Relaxed structures from a DFT study of atomic C adsorbed on Al/Co-terminated CoAl(110) precovered with 14.3 Al per nm²

They can include metastable forms and reference structures, such as a clean host or a free molecule. Learned potentials proposed many of the starting structures, and made any amorphous part.

A slab (Al45CCo32), relaxed in rev-vdW-DF2 with the first 32 atoms held:
78
Lattice="9.8332 0 0 -3.2777 9.2708 0 0 0 22.5" pbc="T T F"
Al 0 0 6
Co 2.458 0 6
Al 4.917 0 6
Co 7.375 0 6
Co -0.819 2.318 6
Al 1.639 2.318 6
Co 4.097 2.318 6
Al 6.555 2.318 6
Al -1.639 4.635 6
Co 0.819 4.635 6
Al 3.278 4.635 6
Co 5.736 4.635 6
Co -2.458 6.953 6
Al 0 6.953 6
Co 2.458 6.953 6
Al 4.917 6.953 6
Co 0.819 1.159 8.007
Al 3.278 1.159 8.007
Co 5.736 1.159 8.007
Al 8.194 1.159 8.007
Al 0 3.477 8.007
Co 2.458 3.477 8.007
Al 4.917 3.477 8.007
Co 7.375 3.477 8.007
Co -0.819 5.794 8.007
Al 1.639 5.794 8.007
Co 4.097 5.794 8.007
Al 6.555 5.794 8.007
Al -1.639 8.112 8.007
Co 0.819 8.112 8.007
Al 3.278 8.112 8.007
Co 5.736 8.112 8.007
Al -0.001 0.005 10.011
Al 1.632 2.319 10.006
Co 4.102 2.324 9.989
Al 6.557 2.321 10.027
Co 9.01 2.325 10.017
Co 0.817 4.634 10.01
Al 3.28 4.638 10.027
Co 5.732 4.63 10.021
Al 8.188 4.632 10.024
Al 4.916 6.946 10.024
Co -2.451 6.963 10.008
Al 0.005 6.954 10.011
Co 2.467 6.952 10.017
Co -0.828 9.258 9.987
Al 1.642 9.264 10.006
Co 4.096 9.268 10.01
Al 3.268 1.145 11.925
Co 5.725 1.145 12.031
Co 0.809 1.166 12.035
Al 8.194 1.159 12.026
Co 2.449 3.462 12.031
Co -0.81 5.801 12.021
Al 1.639 5.794 12.026
Al 6.58 5.829 12.011
Co 0.83 8.104 12.035
Co 5.739 8.123 12.021
Al 4.893 3.443 12.057
Al 0.014 3.482 12.058
Co 7.349 3.49 12.093
Co 4.118 5.774 12.093
Al -1.624 8.133 12.074
Al 3.278 8.127 12.058
Al 4.669 0.168 14.05
Al 1.88 2.14 14.05
Al -0.012 6.861 14.034
Al 6.473 9.229 14.034
Al 6.676 2.078 14.069
Al -1.51 4.695 14.056
Al 3.012 4.669 14.069
Al 4.93 7.095 14.056
Al 5.764 4.675 14.484
Al -0.674 2.364 14.841
Al 2.454 7.106 14.841
C 3.261 1.136 15.173
Al 4.348 2.673 15.33
Al -1.118 8.849 15.329

A slab (Al45CCo32), relaxed in rev-vdW-DF2 with the first 32 atoms held:
78
Lattice="9.8332 0 0 -3.2777 9.2708 0 0 0 22.5" pbc="T T F"
Al 0 0 6
Co 2.458 0 6
Al 4.917 0 6
Co 7.375 0 6
Co -0.819 2.318 6
Al 1.639 2.318 6
Co 4.097 2.318 6
Al 6.555 2.318 6
Al -1.639 4.635 6
Co 0.819 4.635 6
Al 3.278 4.635 6
Co 5.736 4.635 6
Co -2.458 6.953 6
Al 0 6.953 6
Co 2.458 6.953 6
Al 4.917 6.953 6
Co 0.819 1.159 8.007
Al 3.278 1.159 8.007
Co 5.736 1.159 8.007
Al 8.194 1.159 8.007
Al 0 3.477 8.007
Co 2.458 3.477 8.007
Al 4.917 3.477 8.007
Co 7.375 3.477 8.007
Co -0.819 5.794 8.007
Al 1.639 5.794 8.007
Co 4.097 5.794 8.007
Al 6.555 5.794 8.007
Al -1.639 8.112 8.007
Co 0.819 8.112 8.007
Al 3.278 8.112 8.007
Co 5.736 8.112 8.007
Al -0.001 0.002 10.015
Co 2.455 0.001 9.992
Al 4.921 0.005 9.989
Al 1.638 2.32 10.023
Co 4.093 2.313 10.013
Al 6.56 2.321 10.023
Co 9.01 2.321 10.018
Co 0.817 4.631 10.012
Al 3.287 4.636 10.033
Co 5.737 4.639 10.021
Al 8.187 4.633 10.028
Al -0.009 6.945 9.991
Co 2.466 6.949 9.991
Al 4.92 6.948 10.034
Co -2.457 6.957 10.013
Co 4.105 9.268 10.008
Co 0.816 8.107 11.939
Al 3.25 1.131 12.035
Co 5.731 1.137 12.017
Co 0.792 1.169 12.024
Al -0.014 3.491 12.042
Al 4.903 3.458 12.012
Al 1.661 5.803 11.972
Al 6.575 5.839 12.037
Al -1.623 8.132 12.033
Al 3.278 8.09 12.001
Al 8.192 1.151 12.053
Co 2.461 3.466 12.075
Co 7.348 3.484 12.098
Co -0.819 5.803 12.055
Co 4.152 5.774 12.12
Co 5.75 8.135 12.067
Al 1.704 9.213 13.948
Al 1.555 2.336 14.017
Al 0.115 6.862 13.951
Al 6.574 2.162 14.063
Al -1.591 4.699 14.096
Al 2.885 4.817 14.118
Al 4.76 7.236 14.122
Al -3.156 9.186 14.1
Al 5.598 4.724 14.451
Al 4.043 2.477 14.714
Al 8.98 2.316 14.955
Al -0.743 9.238 15.259
C 0.821 8.072 15.377
Al 2.463 7.04 15.478
